Simulation summary

LiCoWCl6 (P2) was studied in r2SCAN+U, where its mean atomic volume equals 23.3 Å^3/atom.
Within G0W0 with the Bethe-Salpeter equation (from r2SCAN), potassium metaphosphate (KPO3) (P2_12_12_1) is found to have a calculated optical band gap (G0W0-BSE) of 7.58 eV, a lowest G₀W₀-BSE excitation energy at Q = 0 of 7.61 eV and a calculated binding energy of the exciton associated with the optical gap of 1.35 eV.
Within HSE06, CuZn2AlPo4 (Pmn2_1) is found to have a calculated direct band gap of 0.56 eV.
BeMnF4 (Cmm2) was studied in r2SCAN+U+rVV10, where its magnetization M equals 0.00 μ_B/atom.
beryllium dichloride (BeCl2) (P-3m1) was studied in HSE06, where its calculated direct band gap equals 7.60 eV.
Within PBE, K2LiAlSb2 (P-4m2) is found to have a magnetization M of 0.00 μ_B/atom.
CrNiRh (Amm2) was studied in r2SCAN, where its maximum local magnetic moment equals 2.68 Bohr magnetons, its spontaneous magnetization equals 0.00 T, its absolute DOS spin polarization at EF equals 0.0 % and its energy advantage of parallel spin alignment over the best alternative arrangement equals -116 meV per magnetic atom.
Cr3Si-type Zr3Hg was studied in PBE, where its heat of formation equals -0.19 eV/atom.
Cs4GeO4 (P-42_1c) was studied in r2SCAN, where its density equals 4.84 g cm⁻³ and its E_coh per atom equals 3.69 eV/atom.
HgSc(CO3)2 (R-3) was studied in r2SCAN, where its calculated band gap Eg equals 0.32 eV.
Within r2SCAN, KC8Br (Pmmm) is found to have a density of 2.33 g cm⁻³, an E_hull (compound itself excluded from the hull) of 39 meV per atom, an E_coh per atom of 6.67 eV/atom and a total DOS at the Fermi energy of 0.00 per eV per atom.
Within HSE06, In3TaS4 (I-43m) is found to have a calculated band gap Eg of 2.65 eV.